r2SCAN gives tetragonal CoFe₃Ni in P4mm a density of states N(E) averaged over approximately EF ± 0.2 eV of 0.718 states/eV per atom, a spin polarization near EF of -63.63 % and a maximum site-projected spin moment of 2.831 μ_B. r2SCAN predicts that Sn substituting for In (site 8 of 8) in In8PAs3Sb4 in Pmm2 (1 in 16) (remark: doubtful) has an energy of substitution of 1.0 eV. r2SCAN predicts that a two-dimensional (2D) nanosheet of monoclinic Se₈Sn₂TaZr in P2/m (1 ML) (remark: doubtful) has a vacuum work function of 5.5 eV. r2SCAN predicts that the (112̄0) trigonal Co₂P₂Ti surface in P3̄m1 (film thickness 7.2 Å) has a calculated energy gap of 0.0 eV. HSE06 gives the (112̄0) rhombohedral AuLaO surface in R3̄m (film thickness 4.1 Å) a calculated energy gap of 1.7 eV. rev-vdW-DF2 predicts that the (110) MnP-type palladium monosilicide surface in Pnma (film thickness 4.4 Å) has a vacuum work function of 4.9 eV. PBEsol gives rhombohedral AlO₃Sb in R3m a calculated energy gap of 2.9 eV. r2SCAN+SOC predicts that the (100) tetragonal GaIrZr₄ surface in I422 (film thickness 13.2 Å) has a surface energy per unit area of 2.0 J m⁻². HSE06 predicts that the neutral Se vacancy (V_Se) (site 1 of 4) in monoclinic KLaSe₄Si in P2₁ (supercell of 28 atoms) has a mean outward relaxation of the nearest neighbours around the defect of -0.205 Å and a largest displacement of a host atom of 0.341 Å. PBEsol predicts that tetragonal Pd₂Sc₃ in P4/mmm has a density of states N(E) averaged over approximately EF ± 0.2 eV of 1.038 states/eV per atom. PBEsol predicts that a Zn-for-Sb substitution (Zn_Sb) in a sheet of BO₃Sb (substitution level 1/6) (remark: doubtful) has an energy of substitution of 1.7 eV. PBEsol gives trigonal CaIr₂O₆ in P3̄1m (remark: doubtful) a bulk modulus B of 103 GPa.